4H-SiC(000-1), with one H on each top C atom, after adsorbing 6.1 H per nm², reaction 1/2 H2(g) → H(surface), 0.98 nm² cell by RPBE//r2SCAN+rVV10 (remark: r2SCAN+rVV10 missed its lab check on metals; a rebuilt layer, which a real surface needn't reach; on the hexagonally stacked one of this polytype's two terraces) → mean reaction energy between zero coverage and this coverage 0.18 eV, mean reaction energy between 4.1 nm⁻² and this coverage -0.29 eV
the reaction TaF* → Ta* + F* on Al-terminated Al3Ta(110) precovered with 9.3 C per nm², 1.4 nm² cell by r2SCAN+rVV10//rev-vdW-DF2 (remark: the same calculation in rev-vdW-DF2 missed its lab check on clean surfaces' barriers; the surface itself rearranges; the layer rearranges into a lower form than its reference; the layer has a lower arrangement that the search missed; the barrier may be too high, as the path starts above the reactants' lowest state; the saddle has no imaginary mode on a rigid slab; counts from the reactant's rearranged layer; the top may be too high, as its layer is in a higher form than the reactant's; the search may have missed a lower arrangement of the layer; may include a further rebuilding of the surface; the barrier may be too low, as DFT didn't follow the whole path) → Ea,rev (from separately adsorbed products) 2.90 eV
silicon atom replacing selenium in a free-standing 1T-HfSe₂ monolayer by dielectric-dependent range-separated hybrid r2SCAN → most positive stable charge state 2 e, most negative thermodynamically stable charge -2 e
decomposition CH₂CCHCHCHCHCC* → CCHCHCHCHCC* + CH₂* on θ-CuAl₂(101) with Al/Cu termination by harmonic transition-state theory on r2SCAN+rVV10//rev-vdW-DF2 (remark: the same calculation in rev-vdW-DF2 missed its lab check on barriers; a much lower path may exist) → log10(kf/s⁻¹) at 200 °C -2.4, log10(kf/s⁻¹) at 300 °C 0.6, log10(kf/s⁻¹) at 400 °C 2.7, common logarithm of the rate constant of the back reaction in s⁻¹ per site, at 300 °C and unit coverages 5.4
amorphous In₃GaZn₂O₈ with an amorphous HfO₂ overlayer, O vacancy (charge 0; 0.7 Å into the amorphous In3GaZn2O8 from the interface; nearest its centre are In at 1.6 Å, In at 2.2 Å and In at 2.4 Å) in a stack by PBEsol on HSE06 geometries (remark: atoms' shifts narrowly missed their lab check; one small model of the interface) → defect-induced In 3d core-level binding-energy shift without final-state effects, for an individual atom 1.6 Å from the defect centre -0.12 eV, defect-induced In 3d core-level binding-energy shift without final-state effects, for an individual atom 2.2 Å from the defect centre 0.27 eV, defect-induced In 3d core-level binding-energy shift without final-state effects, for an individual atom 2.4 Å from the defect centre 0.31 eV, defect-induced O 1s core-level binding-energy shift without final-state effects, for an individual atom 2.4 Å from the defect centre 0.25 eV, defect-induced Hf 4f core-level binding-energy shift without final-state effects, for an individual atom 2.4 Å from the defect centre 0.04 eV, defect-induced O 1s core-level binding-energy shift without final-state effects, for an individual atom 2.5 Å from the defect centre 0.29 eV
H-terminated Ge(100)-(2×1) (one H per dimer atom), F atom (in F2N; bonded to N; one of 2 alike) of reacted NF3 (split into F2N (on Ge) and F (on Ge)), coverage 0.78 × 10¹⁴ cm⁻² by r2SCAN on r2SCAN+rVV10 geometries (remark: other products may be lower; less sure, as electrons probably drifted into a level that the hole pulls down) → atoms-in-molecules (AIM) charge on F with the core vacancy present and its charge counted 0.15 e, Bader electron gain ΔN of the adsorbate in response to core ionization (overestimates the transferred charge) 0.36
hydroxylated (1̄11) face of monoclinic-phase HfO₂ bearing 2.3 terminal and 2.3 bridging OH groups per square nanometer, C atom (bonded to 3 H and F) of intact adsorbed CH3F, coverage 0.76 × 10¹⁴ cm⁻² by r2SCAN on r2SCAN+rVV10 geometries (remark: less sure, as electrons probably drifted into a level that the hole pulls down) → atoms-in-molecules (AIM) charge on C with the core vacancy present and its charge counted -0.52 e, Bader electron gain ΔN of the adsorbate in response to core ionization (overestimates the transferred charge) 0.16
amorphous Ga-Zn oxide (Ga:Zn = 1:1), Ga atom (bonded to 4 O; to 5 O without the defect; 2.16 Å from the defect) at an O vacancy (charge 0; the missing O was bonded to 1 Ga and 3 Zn; nearest metals Zn at 1.6 Å, Zn at 1.6 Å, Zn at 1.9 Å, Ga at 2.2 Å and Ga at 3.2 Å) by HSE06 on r2SCAN geometries (remark: such values missed their lab check; a learned potential made the glass) → ⁷¹Ga QCC (C_Q) 24.2 MHz